Computed values

- HfSiC2 (Cm), Al substituting for Si (site 1 of 4), 1 in 12: PET-OMAD-S (machine-learned potential) energy of substitution 0.67 eV
- ordered Ga0.5Al0.5As0.375Sb0.625 (P1), point defect P_Sb (site 5 of 5), on 1 of 10 sublattice sites: PBEsol (remark: doubtful: it includes the strain energy of another functional's geometry) energy of substitution -0.75 eV